First-principles data

Calculations on the (101) surface of Mn3B2 (P4/mbm) (5.1 Å film) with PBEsol yield a net magnetization of 0.84 μB/atom. With LDA, we obtain for TaSnPtS6 (Cm, no. 8) a calculated band gap of 0.00 eV. With PBEsol, we obtain for a neutral Au vacancy (8-fold site) in Sr2Au3Ga4Bi (P-4m2) (30-atom cell, from the pure elements) (remark: doubtful: it relaxed to a cell whose proportions differ from the given one's by over 8%) a formation energy of 0.71 eV. Calculations on a sheet of Si2Te3 (P-31m) (2 layers) with rVV10 yield an energy of cleavage of 0.42 J m-2. Calculations on Mo substituting for Sc in Sc2SbSe (R-3m) (1 in 14) with r2SCAN yield a lattice parameter a of 3.988 Å, a lattice constant c of 19.63 Å, an average bond length at the dopant site (6 nearest neighbors) of 2.791 Å and a volumetric strain based on volume per atom of -1.385 %. Calculations on Si3CGe2 (P3m1, no. 156) with LDA yield an electronic density of states near the Fermi level (within about 0.4 eV) of 0.131 states/eV per atom. With PBEsol, we obtain for V3Te (Pm-3n, no. 223) an electronic density of states near the Fermi level (within about 0.4 eV) of 0.646 states/eV per atom, an arithmetic mean of the Voigt and Reuss shear moduli of 109.1 GPa, an E_Hill of 275.8 GPa, an elastic constant C11 of 365.0 GPa, an elastic constant C12 of 110.2 GPa and an elastic constant C44 of 98.31 GPa. Calculations on As at the Si position (As_{Si}) (site 1 of 5) in VCo2NiSi5 (P3m1, no. 156) (on 1 of 20 sublattice sites) with HSE06 yield an electronic density of states near the Fermi level (within about 0.4 eV) of 0.145 states/eV per atom. With r2SCAN, we obtain for the (100) surface plane of BeAg2SnSe4 (I-4, no. 82) (film thickness 11.8 Å) a surface energy γ of 0.75 J m-2. With PET-MAD-S 1.6 (machine-learned potential), we obtain for SrPb2F6 (Immm, no. 71) a mean atomic volume of 17.0 Å³/atom. Calculations on Al4GaB7P12 (P3m1, no. 156) (middle pair) with PBEsol yield an electronic density of states near the Fermi level (within about 0.4 eV) of 0.054 states/eV per atom. With vdW-DF3-opt1, we obtain for AuCu3 (I4/mmm) an electronic density of states near the Fermi level (within about 0.4 eV) of 0.297 states/eV per atom.